Relaxed structures from a DFT study of interstitial O near the interface of amorphous HfO2 on monolayer MoS2

They can include metastable forms and reference structures, such as a clean host or a free molecule. Learned potentials proposed many of the starting structures, and made any amorphous part.

A periodic cell (H8Hf46Mo16O97S32), relaxed in r2SCAN+rVV10:
199
Lattice="12.6898 0 0 0 10.9897 0 0 0 19.6023" pbc="T T T"
S 7.984 1.036 1.52
S 11.181 1.042 1.518
S 0.118 3.787 1.538
S 9.598 3.79 1.508
S 11.197 6.526 1.516
S 3.28 9.245 1.55
S 0.106 9.26 1.519
S 1.681 1.036 1.583
S 4.852 1.052 1.558
S 3.265 3.786 1.607
S 6.392 3.802 1.564
S 1.695 6.517 1.569
S 4.816 6.527 1.636
S 7.976 6.539 1.556
S 6.418 9.265 1.587
S 9.606 9.281 1.566
Mo 0.056 0.088 3.089
Mo 3.295 0.081 3.097
Mo 6.424 0.124 3.117
Mo 9.588 0.141 3.078
Mo 8.008 2.877 3.07
Mo 11.194 2.883 3.07
Mo 0.086 5.611 3.097
Mo 6.425 5.617 3.147
Mo 9.594 5.621 3.07
Mo 1.677 8.357 3.108
Mo 8.012 8.358 3.125
Mo 11.21 8.352 3.082
Mo 1.676 2.884 3.152
Mo 4.842 2.867 3.151
Mo 3.253 5.61 3.171
Mo 4.841 8.355 3.16
S 1.687 0.944 4.577
S 8.012 1.065 4.637
S 11.157 1.067 4.623
S 9.602 3.792 4.624
S 11.171 6.518 4.626
S 9.623 9.279 4.634
S 4.84 1.019 4.688
S 0.064 3.796 4.662
S 3.259 3.783 4.727
S 6.456 3.772 4.685
S 1.643 6.54 4.692
S 4.849 6.525 4.728
S 8.039 6.527 4.675
S 0.083 9.266 4.651
S 3.247 9.264 4.687
S 6.443 9.285 4.701
O 1.712 0.646 6.034
H 9.01 10.119 6.692
H 11.012 7.606 7.09
H 8.897 3.501 7.152
O 11.75 10.727 7.235
O 11.94 2.648 7.333
O 9.027 10.85 7.32
H 6.132 5.571 7.413
O 11.934 7.654 7.372
Hf 10.6 1.27 7.536
O 2.596 2.569 7.451
O 6.603 6.421 7.501
O 1.366 4.924 7.605
O 3.479 6.638 7.642
O 5.214 3.999 7.787
O 4.168 9.901 7.762
O 8.796 2.896 7.907
O 1.776 9.84 7.969
Hf 2.939 0.666 8.182
O 5.036 1.205 8.202
Hf 3.412 4.695 8.26
O 10.832 5.093 8.299
Hf 0.87 3.034 8.404
Hf 12.541 9.407 8.408
Hf 12.599 5.966 8.548
O 7.425 9.075 8.469
Hf 6.47 2.704 8.634
Hf 3.122 8.295 8.588
Hf 5.832 10.322 8.799
O 1.143 7.617 9.05
O 7.369 0.781 9.211
O 0.94 1.193 9.18
Hf 7.065 7.132 9.239
O 10.35 0.814 9.427
O 8.983 6.561 9.421
O 10.563 8.962 9.421
Hf 8.951 10.161 9.399
O 7.341 4.543 9.538
O 5.159 8.194 9.533
Hf 9.465 4.517 9.604
O 2.745 3.359 9.738
O 0.365 4.405 9.882
O 3.052 0.289 10.2
O 3.622 5.641 10.166
O 12.037 6.679 10.449
O 0.311 9.838 10.361
O 5.817 2.661 10.497
O 10.976 3.308 10.58
O 2.919 8.415 10.72
O 5.67 10.68 10.737
Hf 10.075 7.479 10.944
O 8.3 8.662 10.853
O 8.421 2.768 10.98
Hf 1.062 0.67 11.129
O 6.367 6.347 11.094
Hf 0.743 8.058 11.161
O 8.74 0.066 11.3
Hf 10.181 1.677 11.304
Hf 4.485 7.107 11.26
Hf 6.964 1.18 11.402
O 10.112 5.458 11.379
Hf 2.858 4.172 11.521
Hf 6.725 4.28 11.544
Hf 12.053 4.806 11.64
Hf 3.908 10.33 11.783
O 1.368 5.569 11.962
O 1.663 2.429 12.109
O 11.517 8.396 12.13
O 11.938 0.891 12.165
O 4.804 4.343 12.34
O 5.072 8.746 12.474
O 1.959 10.42 12.452
Hf 8.147 9.435 12.758
O 4.44 0.768 12.98
O 6.761 2.548 13.02
O 8.07 4.812 13.025
O 9.165 7.532 12.993
O 1.413 8.039 13.012
O 3.64 6.652 13.108
O 7.007 0.013 13.166
O 9.7 1.834 13.285
O 12.181 3.718 13.377
O 9.847 9.979 13.51
O 12.08 6.294 13.645
O 2.663 4.171 13.718
Hf 1.666 6.223 13.983
Hf 11.078 0.5 14.119
Hf 1.207 2.731 14.135
Hf 10.952 8.084 14.057
O 5.908 6.104 14.211
Hf 8.426 3.152 14.268
Hf 4.896 7.886 14.315
Hf 5.771 1.032 14.417
Hf 7.941 6.428 14.382
O 7.064 8.462 14.381
Hf 1.5 9.612 14.356
Hf 4.536 4.613 14.457
O 12.151 9.735 14.545
O 1.614 0.686 14.666
O 3.441 9.244 14.836
O 4.67 2.639 15.131
O 9.881 6.305 15.127
Hf 11.454 4.922 15.167
O 12.34 1.894 15.345
O 0.822 4.72 15.329
O 1.246 7.691 15.36
O 7.403 1.931 15.518
O 10.074 3.407 15.459
O 7.698 4.666 15.5
O 3.338 6.011 15.466
O 5.59 10.469 15.666
O 10.078 0.68 15.796
O 9.803 8.86 15.861
O 2.151 2.742 16.115
O 5.138 7.967 16.349
O 11.869 6.713 16.388
O 7.744 7.075 16.463
O 5.175 4.642 16.605
Hf 6.97 9.044 16.568
O 1.534 9.823 16.638
Hf 1.169 0.863 16.715
Hf 3.789 9.666 16.84
Hf 11.113 2.232 17.03
Hf 4.12 2.61 17.096
Hf 10.049 7.26 17.093
O 7.966 10.682 17.142
O 11.717 4.236 17.16
Hf 0.704 7.887 17.226
O 3.232 0.679 17.307
Hf 1.109 4.134 17.291
Hf 7.1 5.213 17.313
Hf 10.145 10.331 17.336
O 11.962 0.263 17.403
Hf 3.691 6.146 17.435
Hf 7.636 1.7 17.482
O 1.502 6.085 17.828
O 2.961 8.066 17.802
O 5.695 1.734 17.924
O 11.476 8.612 17.929
O 0.43 2.356 18.013
O 7.733 3.581 18.135
O 3.132 4.163 18.052
O 5.545 9.589 18.149
O 9.638 1.417 18.188
O 9.079 5.791 18.212
O 8.81 8.658 18.232
O 5.585 6.285 18.475
H 5.741 10.459 18.531
H 9.463 4.99 18.589
H 5.746 7.136 18.902
H 8.717 8.518 19.181

A periodic cell (H8Hf46Mo16O97S32), relaxed in r2SCAN+rVV10:
199
Lattice="12.6898 0 0 0 10.9897 0 0 0 19.6023" pbc="T T T"
S 1.449 1.483 1.539
S 4.588 1.492 1.547
S 7.754 1.486 1.498
S 10.973 1.487 1.52
S 6.173 4.225 1.526
S 9.375 4.206 1.508
S 12.559 4.213 1.514
S 1.452 6.973 1.509
S 7.758 6.971 1.49
S 10.964 6.957 1.466
S 3.039 9.744 1.52
S 6.183 9.747 1.536
S 9.377 9.748 1.484
S 12.575 9.74 1.48
S 3.023 4.229 1.563
S 4.586 6.994 1.554
Mo 9.356 0.573 3.043
Mo 9.362 6.06 3.03
Mo 7.781 8.807 3.043
Mo 10.979 8.802 3.009
Mo 3.017 0.567 3.11
Mo 6.187 0.576 3.091
Mo 12.549 0.556 3.081
Mo 1.437 3.31 3.105
Mo 4.607 3.317 3.111
Mo 7.777 3.316 3.06
Mo 10.96 3.317 3.078
Mo 3.019 6.066 3.102
Mo 6.191 6.065 3.075
Mo 12.546 6.058 3.052
Mo 1.451 8.806 3.058
Mo 4.611 8.819 3.091
S 7.783 1.492 4.624
S 10.919 1.466 4.616
S 6.212 4.24 4.639
S 9.363 4.245 4.616
S 12.532 4.249 4.636
S 1.423 6.984 4.636
S 7.795 6.986 4.604
S 10.939 6.979 4.566
S 3.021 9.709 4.646
S 6.215 9.722 4.643
S 9.391 9.698 4.551
S 12.551 9.692 4.593
S 1.418 1.474 4.656
S 4.604 1.481 4.669
S 3.025 4.243 4.672
S 4.619 6.984 4.651
H 8.936 10.091 6.686
H 11.028 7.316 7.098
O 1.976 10.876 7.117
O 11.928 2.547 7.239
H 8.952 3.443 7.161
O 11.714 10.639 7.212
O 2.588 2.576 7.343
O 8.995 10.788 7.35
H 6.224 5.473 7.395
O 11.933 7.471 7.395
Hf 10.572 1.189 7.518
O 6.734 6.295 7.512
O 1.442 4.877 7.631
O 1.716 9.527 7.617
O 3.611 6.511 7.683
O 5.329 3.893 7.812
O 8.86 2.817 7.9
O 4.118 9.908 8.082
O 5.239 1.151 8.172
Hf 3.495 4.552 8.243
Hf 0.818 2.969 8.288
Hf 3.188 0.946 8.431
O 11.002 4.945 8.391
Hf 12.442 9.272 8.356
O 7.493 8.948 8.516
Hf 0.04 5.895 8.626
Hf 3.199 8.173 8.589
Hf 6.636 2.645 8.651
Hf 5.916 10.212 8.838
O 1.193 7.621 9.023
O 7.463 0.658 9.283
O 0.993 1.286 9.291
Hf 7.156 6.979 9.266
O 10.392 0.719 9.424
O 9.104 6.444 9.443
O 10.627 8.838 9.413
Hf 9.009 10.052 9.428
O 5.244 8.002 9.538
O 7.458 4.459 9.573
O 3.113 3.018 9.699
Hf 9.588 4.408 9.667
O 0.563 4.263 9.906
O 3.608 5.459 10.174
O 0.349 9.814 10.232
O 3.061 0.223 10.348
O 5.946 2.545 10.504
O 12.209 6.584 10.534
O 11.106 3.182 10.607
O 2.99 8.283 10.71
O 5.685 10.588 10.756
O 8.399 8.527 10.879
O 8.528 2.659 10.988
Hf 10.18 7.351 10.982
Hf 1.097 0.572 11.143
O 6.429 6.198 11.117
Hf 4.533 6.928 11.247
Hf 0.822 8.1 11.171
Hf 10.274 1.558 11.325
O 8.838 10.922 11.335
Hf 7.06 1.047 11.412
O 10.242 5.344 11.401
Hf 2.965 3.919 11.499
Hf 6.814 4.15 11.577
Hf 12.197 4.666 11.683
Hf 3.94 10.17 11.842
O 1.484 5.287 12.036
O 1.731 2.275 12.129
O 11.593 8.342 12.143
O 11.988 0.742 12.203
O 4.881 4.187 12.331
O 1.918 10.15 12.406
O 5.139 8.577 12.452
Hf 8.222 9.283 12.784
O 6.831 2.395 13.037
O 8.175 4.652 13.043
O 9.261 7.376 13.004
O 1.466 7.824 13.011
O 4.426 0.572 13.082
O 3.718 6.501 13.114
O 7.042 10.837 13.146
O 9.76 1.676 13.302
O 12.246 3.541 13.398
O 12.135 6.124 13.628
O 9.9 9.824 13.564
O 2.792 3.952 13.732
Hf 1.774 6.03 13.985
Hf 11.142 0.343 14.147
Hf 11.032 7.925 14.084
Hf 1.288 2.563 14.158
O 5.994 5.935 14.197
Hf 8.498 2.986 14.303
Hf 4.981 7.718 14.299
Hf 5.843 0.855 14.44
Hf 8.023 6.265 14.4
O 7.145 8.297 14.381
Hf 1.557 9.414 14.364
Hf 4.633 4.431 14.48
O 12.216 9.572 14.572
O 1.671 0.499 14.651
O 3.514 9.077 14.811
O 9.956 6.133 15.146
O 4.766 2.464 15.163
Hf 11.531 4.75 15.167
O 0.908 4.536 15.322
O 12.413 1.722 15.366
O 1.325 7.508 15.361
O 7.482 1.748 15.54
O 10.147 3.24 15.479
O 7.759 4.503 15.514
O 3.417 5.815 15.47
O 5.669 10.288 15.672
O 10.148 0.514 15.826
O 9.897 8.68 15.883
O 2.224 2.55 16.121
O 5.204 7.785 16.333
O 11.957 6.539 16.383
O 7.812 6.909 16.474
O 5.253 4.478 16.616
Hf 7.038 8.867 16.583
O 1.609 9.641 16.633
Hf 1.236 0.681 16.714
Hf 3.858 9.479 16.83
Hf 11.187 2.062 17.054
Hf 4.194 2.413 17.116
Hf 10.143 7.083 17.112
O 11.799 4.068 17.161
Hf 0.792 7.705 17.235
O 8.04 10.495 17.165
O 3.304 0.492 17.301
Hf 1.188 3.952 17.296
Hf 7.167 5.048 17.336
O 12.037 0.089 17.421
Hf 3.766 5.961 17.445
Hf 10.223 10.157 17.369
Hf 7.709 1.52 17.512
O 1.588 5.897 17.838
O 3.032 7.885 17.793
O 5.768 1.541 17.941
O 11.581 8.432 17.935
O 0.502 2.182 18.017
O 7.801 3.409 18.136
O 3.21 3.968 18.051
O 5.612 9.381 18.141
O 9.709 1.239 18.208
O 9.133 5.636 18.228
O 8.926 8.479 18.258
O 5.637 6.094 18.502
H 9.508 4.849 18.641
H 5.809 10.232 18.561
H 5.789 6.914 18.99
H 8.792 8.28 19.19

A periodic cell (H8Hf46Mo16O97S32), relaxed in r2SCAN+rVV10:
199
Lattice="12.6898 0 0 0 10.9897 0 0 0 19.6023" pbc="T T T"
S 1.355 1.486 1.533
S 4.502 1.494 1.526
S 7.671 1.489 1.486
S 10.886 1.491 1.518
S 2.927 4.227 1.548
S 6.088 4.224 1.511
S 9.29 4.205 1.506
S 12.469 4.211 1.511
S 1.36 6.972 1.492
S 4.497 6.993 1.532
S 7.675 6.967 1.475
S 10.874 6.954 1.456
S 2.948 9.745 1.498
S 6.091 9.748 1.518
S 12.481 9.743 1.465
S 9.287 9.753 1.472
Mo 9.267 0.574 3.034
Mo 9.275 6.061 3.024
Mo 12.457 6.06 3.042
Mo 1.36 8.807 3.037
Mo 7.689 8.806 3.022
Mo 10.887 8.799 2.995
Mo 2.932 0.567 3.087
Mo 6.1 0.576 3.073
Mo 12.458 0.552 3.074
Mo 1.348 3.311 3.102
Mo 4.519 3.317 3.091
Mo 7.688 3.316 3.053
Mo 10.873 3.317 3.079
Mo 2.93 6.067 3.083
Mo 6.103 6.066 3.058
Mo 4.519 8.821 3.072
S 9.295 9.694 4.534
S 4.519 1.482 4.649
S 7.692 1.488 4.615
S 10.83 1.458 4.61
S 6.119 4.243 4.625
S 9.273 4.247 4.613
S 12.446 4.256 4.63
S 1.338 6.988 4.62
S 4.529 6.988 4.631
S 7.702 6.989 4.589
S 10.852 6.983 4.564
S 2.924 9.715 4.621
S 6.127 9.721 4.621
S 12.459 9.682 4.575
S 1.337 1.464 4.651
S 2.941 4.247 4.655
H 8.906 10.026 6.687
O 11.913 2.526 7.171
H 8.999 3.43 7.158
O 11.834 10.678 7.212
H 11.022 7.306 7.255
O 9.075 10.71 7.344
O 2.611 2.675 7.434
H 6.246 5.472 7.402
O 11.967 7.419 7.414
O 1.717 9.18 7.41
O 4.478 9.618 7.367
Hf 10.591 1.137 7.499
O 6.774 6.282 7.515
O 1.432 4.897 7.642
O 3.648 6.504 7.64
O 8.88 2.793 7.884
O 5.332 3.9 7.871
O 5.317 1.171 8.143
Hf 12.647 9.25 8.236
Hf 0.747 3.011 8.25
Hf 3.508 4.645 8.272
O 11.075 4.851 8.444
Hf 3.101 8.187 8.485
O 7.55 8.93 8.513
Hf 6.712 2.667 8.639
O 3.815 10.198 8.582
Hf 0.054 5.897 8.686
Hf 3.385 1.379 8.763
Hf 5.949 10.187 8.812
O 1.165 1.317 9.21
O 1.259 7.489 9.198
O 7.493 0.604 9.269
Hf 7.194 6.975 9.268
O 10.429 0.702 9.413
O 9.151 6.408 9.448
O 10.684 8.787 9.432
Hf 9.085 9.992 9.428
O 5.308 8.063 9.512
O 7.496 4.45 9.576
Hf 9.617 4.37 9.711
O 3.382 3.069 9.828
O 0.663 4.218 9.939
O 0.457 9.85 10.137
O 3.577 5.518 10.202
O 6.015 2.526 10.488
O 3.116 0.449 10.554
O 11.182 3.14 10.613
O 12.216 6.547 10.605
O 3.035 8.394 10.69
O 5.669 10.622 10.75
O 8.422 8.495 10.883
O 8.589 2.65 10.955
Hf 10.221 7.328 10.984
Hf 1.111 0.597 11.127
O 6.411 6.179 11.087
Hf 4.546 7.028 11.188
Hf 0.838 8.147 11.187
Hf 10.306 1.529 11.319
O 8.881 10.893 11.33
Hf 7.103 1.014 11.386
O 10.262 5.298 11.427
Hf 2.988 3.994 11.593
Hf 6.825 4.141 11.581
Hf 12.228 4.639 11.703
Hf 3.954 10.187 11.879
O 1.713 2.342 12.121
O 1.479 5.303 12.087
O 11.623 8.371 12.146
O 12.019 0.734 12.208
O 4.921 4.131 12.372
O 1.876 10.159 12.389
O 5.174 8.586 12.467
Hf 8.247 9.265 12.783
O 6.885 2.365 13.02
O 8.188 4.647 13.042
O 9.297 7.367 13.012
O 1.522 7.837 13.014
O 3.75 6.476 13.061
O 7.049 10.812 13.122
O 4.404 0.539 13.182
O 9.788 1.675 13.294
O 12.253 3.55 13.438
O 9.913 9.827 13.578
O 12.16 6.147 13.665
O 2.821 3.962 13.763
Hf 1.799 6.055 14.006
Hf 11.056 7.934 14.089
Hf 11.159 0.346 14.155
Hf 1.302 2.571 14.169
O 6.028 5.925 14.197
Hf 8.53 2.984 14.304
Hf 4.987 7.686 14.288
Hf 5.887 0.85 14.438
Hf 8.054 6.263 14.408
O 7.173 8.286 14.381
Hf 1.574 9.428 14.368
Hf 4.675 4.43 14.498
O 1.695 0.509 14.649
O 12.237 9.583 14.578
O 3.533 9.066 14.802
O 4.819 2.468 15.177
Hf 11.558 4.758 15.192
O 9.986 6.139 15.166
O 0.94 4.546 15.338
O 12.439 1.721 15.376
O 1.319 7.525 15.37
O 7.522 1.748 15.545
O 10.174 3.24 15.489
O 7.788 4.501 15.519
O 3.469 5.87 15.45
O 5.703 10.291 15.678
O 10.173 0.516 15.836
O 9.937 8.68 15.892
O 2.253 2.554 16.124
O 5.229 7.786 16.326
O 11.988 6.516 16.442
O 7.839 6.91 16.48
O 5.28 4.498 16.617
Hf 7.06 8.867 16.574
O 1.637 9.649 16.633
Hf 1.264 0.685 16.719
Hf 3.888 9.483 16.817
Hf 11.216 2.061 17.064
Hf 4.225 2.406 17.12
Hf 10.173 7.085 17.128
O 11.831 4.056 17.177
O 8.068 10.49 17.171
O 3.335 0.493 17.3
Hf 1.223 3.953 17.307
Hf 7.195 5.051 17.34
Hf 0.819 7.71 17.253
O 12.065 0.094 17.432
Hf 3.802 5.977 17.442
Hf 10.251 10.156 17.377
Hf 7.738 1.518 17.517
O 1.634 5.901 17.841
O 3.06 7.897 17.792
O 5.797 1.536 17.949
O 11.614 8.444 17.947
O 0.542 2.18 18.028
O 3.249 3.973 18.045
O 7.819 3.409 18.141
O 5.638 9.377 18.135
O 9.733 1.24 18.217
O 9.16 5.632 18.233
O 8.962 8.478 18.268
O 5.666 6.109 18.506
H 5.835 10.231 18.548
H 9.534 4.842 18.642
H 5.824 6.936 18.979
H 8.824 8.289 19.201

A periodic cell (H8Hf46Mo16O97S32, charge -1, net moment 1 μB), relaxed in r2SCAN+rVV10:
199
Lattice="12.6898 0 0 0 10.9897 0 0 0 19.6023" pbc="T T T"
S 10.729 1.964 1.336
S 1.222 1.938 1.429
S 4.354 1.941 1.447
S 7.494 1.938 1.407
S 12.314 4.674 1.423
S 1.209 7.415 1.419
S 7.513 7.387 1.435
S 10.709 7.379 1.413
S 2.796 10.179 1.431
S 9.114 10.159 1.362
S 12.32 10.169 1.366
S 5.945 4.646 1.485
S 2.792 4.679 1.471
S 9.104 4.659 1.464
S 4.363 7.417 1.463
S 5.93 10.187 1.452
Mo 9.13 1.027 2.895
Mo 12.281 1.016 2.927
Mo 10.723 9.247 2.912
Mo 2.784 1.015 3.005
Mo 5.935 1.011 2.999
Mo 4.363 3.75 3.03
Mo 7.534 3.743 3.013
Mo 10.708 3.738 2.975
Mo 1.194 3.755 3.002
Mo 2.783 6.51 3.013
Mo 5.946 6.496 3.019
Mo 9.115 6.507 2.994
Mo 12.308 6.517 2.982
Mo 7.521 9.237 2.955
Mo 1.202 9.251 2.963
Mo 4.365 9.252 3.006
S 10.653 1.91 4.4
S 9.133 10.169 4.439
S 1.162 1.913 4.536
S 7.551 1.891 4.534
S 1.192 7.438 4.547
S 10.708 7.448 4.514
S 5.966 10.161 4.55
S 12.285 10.161 4.477
S 4.364 1.915 4.578
S 2.773 4.674 4.577
S 5.958 4.668 4.583
S 9.13 4.676 4.563
S 12.295 4.681 4.552
S 4.366 7.428 4.576
S 7.538 7.436 4.553
S 2.769 10.169 4.554
O 10.33 1.884 5.904
H 8.922 10.038 6.75
H 11.342 7.064 7.047
O 2.557 1.631 7.15
H 9.089 2.997 7.236
H 6.459 5.212 7.434
O 12.228 7.151 7.421
O 12.15 10.432 7.427
O 9.352 10.498 7.475
O 6.787 6.113 7.594
O 3.747 6.408 7.56
O 4.5 9.378 7.639
Hf 10.933 0.931 7.676
O 1.747 4.425 7.689
O 5.456 3.641 7.753
O 12.262 2.314 7.853
O 2.011 9.386 7.957
Hf 3.251 0.056 8.108
O 5.286 0.825 8.136
O 8.949 2.615 8.117
Hf 3.763 4.56 8.238
O 11.11 4.718 8.421
Hf 1.389 2.504 8.477
O 7.555 8.797 8.543
Hf 0.056 8.924 8.477
Hf 0.214 5.478 8.602
Hf 6.668 2.342 8.696
Hf 3.403 7.936 8.699
Hf 5.948 10.012 8.969
O 1.415 7.169 9.105
O 7.521 0.458 9.32
Hf 7.254 6.87 9.306
O 9.168 6.2 9.433
O 10.77 8.617 9.435
O 1.634 0.753 9.487
Hf 9.122 9.853 9.471
O 10.54 0.46 9.569
O 3.207 2.995 9.579
O 7.49 4.198 9.622
Hf 9.634 4.184 9.637
O 5.328 7.787 9.677
O 3.922 10.377 9.933
O 0.846 3.972 10.107
O 3.687 5.402 10.097
O 12.228 6.274 10.42
O 0.568 9.404 10.409
O 5.98 2.307 10.563
O 11.184 2.999 10.647
Hf 10.267 7.146 10.944
O 3.119 7.951 10.905
O 8.524 8.316 10.863
O 6.22 10.102 11.001
O 8.585 2.465 11.085
O 6.616 6.035 11.161
Hf 0.998 7.566 11.212
Hf 1.121 0.227 11.324
Hf 10.307 1.39 11.369
Hf 2.795 3.832 11.352
O 10.283 5.138 11.441
Hf 4.678 6.581 11.415
O 8.907 10.743 11.386
Hf 7.11 0.863 11.536
Hf 6.873 3.972 11.582
Hf 12.203 4.483 11.688
Hf 4.259 9.828 11.794
O 1.519 5.422 11.987
O 1.808 2.074 12.101
O 11.707 8.003 12.137
O 12.053 0.539 12.247
O 4.856 4.274 12.197
O 5.346 8.281 12.534
O 2.307 10.149 12.46
Hf 8.254 9.132 12.757
O 4.832 0.408 12.855
O 9.302 7.233 13.018
O 6.85 2.332 13.106
O 8.235 4.519 13.072
O 1.545 7.784 13.093
O 3.768 6.376 13.287
O 9.856 1.544 13.361
O 12.355 3.415 13.407
O 7.352 10.796 13.389
O 9.994 9.632 13.521
O 2.771 3.877 13.626
O 12.247 5.988 13.712
Hf 1.798 5.934 14.052
Hf 11.092 7.792 14.056
Hf 11.172 0.162 14.194
Hf 1.359 2.431 14.158
O 6.06 5.772 14.239
Hf 8.566 2.871 14.318
Hf 4.628 4.326 14.423
Hf 8.105 6.136 14.415
Hf 5.078 7.571 14.407
O 7.224 8.163 14.439
Hf 1.679 9.312 14.41
Hf 5.934 0.741 14.478
O 12.316 9.43 14.55
O 1.772 0.391 14.661
O 3.623 8.957 14.87
O 4.768 2.349 15.101
Hf 11.602 4.641 15.231
O 10.053 6.052 15.163
O 12.483 1.576 15.363
O 0.97 4.407 15.361
O 1.424 7.394 15.433
O 10.232 3.126 15.499
O 7.529 1.676 15.59
O 7.889 4.395 15.552
O 3.429 5.59 15.55
O 5.733 10.163 15.715
O 10.19 0.386 15.853
O 9.968 8.597 15.919
O 2.294 2.447 16.121
O 5.291 7.647 16.409
O 12.046 6.39 16.477
O 7.894 6.799 16.505
O 5.329 4.325 16.627
Hf 7.138 8.757 16.61
Hf 1.314 0.57 16.726
O 1.689 9.534 16.659
Hf 3.951 9.373 16.886
Hf 11.261 1.94 17.057
Hf 4.272 2.328 17.101
Hf 10.229 6.994 17.132
O 11.874 3.932 17.203
O 8.102 10.395 17.217
O 3.381 0.386 17.304
Hf 1.265 3.836 17.324
Hf 7.232 4.939 17.344
Hf 0.874 7.588 17.303
Hf 10.285 10.052 17.419
O 12.107 10.963 17.42
Hf 7.767 1.424 17.548
Hf 3.829 5.824 17.497
O 3.101 7.766 17.821
O 5.821 1.438 17.937
O 1.665 5.771 17.905
O 0.584 2.053 18.017
O 11.667 8.339 17.963
O 3.281 3.831 18.091
O 9.779 1.138 18.21
O 7.858 3.314 18.171
O 9.236 5.505 18.183
O 5.712 9.231 18.184
O 9.011 8.375 18.291
O 5.698 6.005 18.516
H 9.62 4.723 18.594
H 5.919 10.047 18.662
H 5.846 6.86 18.944
H 8.84 8.178 19.218
